Calculated properties

HSE predicts that the (01-1) surface of C4H20MnN4O18V6 (P-1) (ending in H (out of O2H2) over half a plane of H, COH (out of C2OH2), half a plane of H, 2 N, CH (out of C2OH2), half a plane of H, VO2, H, O2H (out of O2H2) and O, from the bulk band edges) has an electron affinity of 3.3 eV.
r²SCAN+rVV10 predicts that a (10-14)-oriented ordered Mg$_{0.5}$Cd$_{0.5}$Te surface (R3m) (half a layer of MgCd termination above 2 Te, from the bulk band edges) has an electron affinity of 4.2 eV.